Simulation summary

compound, system, method, remark, ¹⁷O quadrupolar coupling constant C_Q [MHz], asymmetry η_Q of the quadrupole coupling tensor
amorphous InGaZnO4 of low density (4.75 g/cm³), "O atom (bonded to 2 In and 2 Zn; 3.16 Å from the defect) at interstitial H (charge -1; as H on metal; nearest metals Zn at 1.7 Å, In at 1.8 Å, Zn at 2.9 Å, In at 3.2 Å and Ga at 3.3 Å)", DFT-r2SCAN, such values missed their lab check; a learned potential made the glass; usually not the lowest form at this charge, 1.54, 0.13